Simulation summary

DFT-r2SCAN predicts that Ti substituting for Mo at the (211) twin boundary in C11b MoSi2 (substituting for Mo 1.6 Å from the boundary plane, one solute atom per 0.85 nm²) (remark: not checked against measurements) has a ΔE_seg from a substitutional site in bulk MoSi₂ (negative = attractive) of -0.31 eV.
DFT-r2SCAN gives boron substituted on an Si site at the coincidence interface of tetragonal MoSi₂(110) with O-terminated low (α) quartz SiO₂(0001) (solute at the most open of the Si sites, 1.59 nm² of interface per solute, matching 9:7 surface unit cells, rotated 19°, SiO₂ at 4.4% and 4% strain) (remark: not checked against measurements; an idealized interface, with no sites tried inside the SiO2; the partner has distorted) a ΔE_seg from a substitutional site in bulk MoSi₂ (negative = attractive) of -0.09 eV.
DFT-r2SCAN predicts that tetragonal MoSi₂(110) ∥ 3C-SiC(111) (Si-terminated) coincidence interface with Ti on an Si site (Γ = 1/0.71 atoms/nm², 4:9 interface supercell, twisted by 0.1°, SiC lattice strained -2% and -2.3%) (remark: not checked against measurements; an idealized interface, with no sites tried inside the SiC) has an E_seg at the most stable segregation site, relative to a substitutional site in bulk MoSi₂ (negative if bound) of -2.06 eV.
DFT-r2SCAN predicts that Ru in place of Mo at the MoSi₂(110) (tetragonal) / TiN(111) (Ti-terminated) coincidence interface (solute at an Mo site, 3.5 Å from the interface plane, 0.71 nm² of interface per solute atom, matching 4:9 surface unit cells, rotated 0.1°, TiN at 0.9% and 0.6% strain) (remark: not checked against measurements; an idealized interface, with no sites tried inside the TiN) has a ΔE_seg from a substitutional site in bulk MoSi₂ (negative = attractive) of -0.13 eV.
DFT-PBEsol gives Ti substituting for Si at the coincidence interface of tetragonal MoSi2(110) with β-Si3N4(0001) (one solute atom per 0.53 nm², matched at 3:1 surface cells, rotated by 29.9°, Si3N4 strained by 3.1% and 2.8%) (remark: not checked against measurements; an idealized interface, with no sites tried inside the Si3N4) an E_seg at the most stable segregation site, relative to a substitutional site in bulk MoSi₂ (negative if bound) of -1.69 eV.
DFT-r2SCAN gives As substituting for Si at the coincidence interface of tetragonal MoSi₂(110) with N-terminated wurtzite AlN(0001̄) (solute at an Si site, 0.8 Å from the interface plane, 0.71 nm² of interface per solute atom, matching 4:9 surface unit cells, rotated 0.1°, AlN at -2.8% and -3.1% strain) (remark: not checked against measurements; an idealized interface, with no sites tried inside the AlN) a ΔE_seg from a substitutional site in bulk MoSi₂ (negative = attractive) of -0.59 eV.
DFT-r2SCAN predicts that S substituting for Si at the coincidence interface of tetragonal MoSi2(110) with Ru(0001) (substituting on the most compressed Si site, one solute atom per 1.24 nm², matched at 7:19 surface cells, rotated by 4.2°, Ru strained by 1.6% and 1.3%) (remark: not checked against measurements; an idealized interface, with no sites tried inside the Ru) has a ΔE_seg from a substitutional site in bulk MoSi₂ (negative = attractive) of -0.23 eV.
DFT-r2SCAN gives Mn substituting for Si at the coincidence interface of tetragonal MoSi2(110) with Ta-terminated WC-type TaN(0001) (substituting on the most open Si site, one solute atom per 0.71 nm², matched at 4:9 surface cells, rotated by 0.1°, TaN strained by 2.8% and 2.5%) (remark: not checked against measurements; an idealized interface, with no sites tried inside the TaN) a ΔE_seg from a substitutional site in bulk MoSi₂ (negative = attractive) of -0.84 eV.